First-principles data

formula	space group	theory	energy difference ΔE with respect to the P4/mmm ordered configuration [meV atom⁻¹]
ordered PbSe₀.₅Te₀.₅	#227	HSE06	-27.18